PBE0-D3(BJ)//ωB97X-D3(BJ) predicts that the exit-channel complex of the gas-phase Ti(CH3)Cl3 + OH → Ti(CH2)Cl3 + H2O abstraction (spin multiplicity 2) (remark: not checked against measurements) has a ΔH(298 K) relative to separated reactants of -111.2 kJ mol⁻¹. PW6B95-D3(BJ)//ωB97X-D3(BJ) gives the association complex formed by Co(CH2CHCH2)(CO)3 and Al(CH3)3 in the gas phase before they exchange ligands to yield Co(CH3)(CO)3 and Al(CH2CHCH2)(CH3)2 (calculated as a singlet) (remark: not checked against measurements) a ΔH(298 K) relative to separated reactants of -34.6 kJ mol⁻¹. PBE0-D3(BJ)//ωB97X-D3(BJ) gives the precursor complex for gas-phase protolysis, Zr(N(CH3)2)4 + N2H4 → Zr(N(CH3)2)3(NH2NH) + HN(CH3)2 (calculated as a singlet) (remark: not checked against measurements) a ΔH(298 K) relative to separated reactants of -50.1 kJ mol⁻¹. PW6B95-D3(BJ)//ωB97X-D3(BJ) predicts that an intermediate of the gas-phase ligand exchange Hf(N(CH3)2)3Cp + AlCl3 → Hf(N(CH3)2)2CpCl + Al(N(CH3)2)Cl2 (on the singlet surface but off the reaction path, with the old bonds as well as the new) (remark: not checked against measurements) has a ΔH(298 K) relative to separated reactants of -199.4 kJ mol⁻¹. r2SCAN-D4//ωB97X-D3(BJ) predicts that the product complex of the gas-phase reaction Ta(N(CH3)2)5 + SiH3OH → Ta(N(CH3)2)4(OSiH3) + HN(CH3)2 (singlet; second reactant: a molecular model of a lone silanol, in its smallest model; surface modeled: silica) (remark: not checked against measurements) has a ΔH(298 K) relative to separated reactants of -132.9 kJ mol⁻¹. ωB97M-V//ωB97X-D3(BJ) predicts that the product complex for the gas-phase protonolysis reaction Pt(NH2)3F3 + NH3 → Pt(NH2)4F2 + HF (calculated as a singlet) (remark: not checked against measurements; spin-contaminated) has a ΔH(298 K) relative to separated reactants of -66.8 kJ mol⁻¹. PBE0-D3(BJ)//ωB97X-D3(BJ) predicts that the product complex of the gas-phase reaction Hf(CH3O)(MeCp)2(CH3) + HOSiH2OSiH2OH → Hf(OSiH2OSiH2OH)(CH3O)(MeCp)(CH3) + MeCpH (singlet; path: direct proton transfer from the second OH; second reactant: a molecular model of a pair of neighbouring silanols; surface modeled: silica; MeCpH: 1-methylcyclopentadiene) (remark: not checked against measurements) has a ΔH(298 K) relative to separated reactants of -74.1 kJ mol⁻¹. PBE0-D3(BJ)//ωB97X-D3(BJ) gives the product complex for the gas-phase ligand-exchange reaction MoOCl4 + Ga(CH3)3 → MoO(CH3)Cl3 + Ga(CH3)2Cl (calculated as a singlet) (remark: not checked against measurements) a ΔH(298 K) relative to separated reactants of -123.4 kJ mol⁻¹. PW6B95-D3(BJ)//ωB97X-D3(BJ) predicts that an intermediate of the gas-phase insertion WO2Cl2 + GeH2 → WO2(GeH2Cl)Cl (singlet, with both the old and the new bonds) (remark: not checked against measurements) has a ΔH(298 K) relative to separated reactants of -128.1 kJ mol⁻¹. PW6B95-D3(BJ)//ωB97X-D3(BJ) predicts that the pre-reactive complex of the abstraction RuCl2(CO)3 + SiCl3 → RuCl(CO)3 + SiCl4 in the gas phase (spin multiplicity 2) (remark: not checked against measurements) has a ΔH(298 K) relative to separated reactants of -137.5 kJ mol⁻¹. PW6B95-D3(BJ)//ωB97X-D3(BJ) predicts that the reactant complex (RC) of the protolysis W(CH3O)3Cl2(g) + CH3OH(g) → W(CH3O)4Cl(g) + HCl(g) (spin multiplicity 2) (remark: not checked against measurements; strong spin-orbit coupling is left out) has a ΔH(298 K) relative to separated reactants of -80.5 kJ mol⁻¹. PBE0-D3(BJ)//ωB97X-D3(BJ) gives the pre-reactive complex of the gas-phase protonolysis reaction MoOCl3 + (CH3)2NNH2 -> MoO(CH3N(CH3)NH)Cl2 + HCl (spin multiplicity 2) (remark: not checked against measurements) a ΔH(298 K) relative to separated reactants of -132.9 kJ mol⁻¹. ωB97M-V//ωB97X-D3(BJ) gives the association complex formed by InHCl2 and BH3 in the gas phase before they exchange ligands to yield InH2Cl and BH2Cl (calculated as a singlet) (remark: not checked against measurements) a ΔH(298 K) relative to separated reactants of -92.0 kJ mol⁻¹. ωB97M-V//ωB97X-D3(BJ) predicts that the product complex for the gas-phase ligand-exchange reaction InH(CH3)2 + AlH3 → InH2(CH3) + AlH2(CH3) (calculated as a singlet) (remark: not checked against measurements) has a ΔH(298 K) relative to separated reactants of -138.2 kJ mol⁻¹. ωB97M-V//ωB97X-D3(BJ) predicts that the reactant complex of the gas-phase abstraction Rh(MeCp)(chd) + CH3 → Rh(cyclo[CH2CHCHCHCHCH])(MeCp) + CH4 (doublet; chd: 1,3-cyclohexadiene) (remark: not checked against measurements) has a ΔH(298 K) relative to separated reactants of -36.8 kJ mol⁻¹. ωB97M-V//ωB97X-D3(BJ) gives the encounter complex of In(CH3)3 and (CH3)2NNH2 in the gas-phase protolysis yielding In(CH3N(CH3)NH)(CH3)2 and CH4 (calculated as a singlet) (remark: not checked against measurements) a ΔH(298 K) relative to separated reactants of -77.8 kJ mol⁻¹.